Calculated properties

RPBE predicts that sulfur diffusion along the (001) Σ5 twist boundary in fcc Ir (remark: the same calculation in r2SCAN missed its lab check) has a segregation energy, E_seg, with respect to the most stable bulk site in Ir (negative for attraction) of -1.54 eV.